Simulation summary

Ru2Al3 in I4/mmm, Cr substituting for Al (next to 6 Al and 8 Ru), 1 in 15 / GGA-PBEsol / substitutional energy 1.7 eV
AsP in R3̄m, rhombohedral / DFT-LDA / N(E) within ~0.2 eV of E_F 0.136 states/eV per atom